Calculated properties

β-Si3N4, H_i center, charge 0, spin 1/2, about C3h symmetry, nucleus: N with 3 Si at 1.74 Å, 2.8 Å from the atom with the most spin, mean of 6 alike; DD-PBE0 on HSE06 geometries (remark: this charge is never the stable one); isotropic hyperfine parameter A_iso of ¹⁴N: 0.20 MHz; nitrogen-14 anisotropic hyperfine parameter (A∥ − a)/2: 0.65 MHz; CQ(¹⁴N): -2.36 MHz; spin-up minus spin-down electron count in the atom's Voronoi cell: 0.008 electrons
wurtzite AlN [P63mc], C on N's site next to interstitial H, charge +1, spin 1/2, about Cs symmetry, nucleus: N with 4 Al at 1.84 to 1.92 Å, 3.18 Å from the atom with the most spin; PBEsol on HSE06 geometries; isotropic hyperfine parameter A_iso of ¹⁴N: 1.64 MHz; nitrogen-14 anisotropic hyperfine parameter (A∥ − a)/2: 2.76 MHz; CQ(¹⁴N): 0.33 MHz; spin-up minus spin-down electron count in the atom's Voronoi cell: 0.052 electrons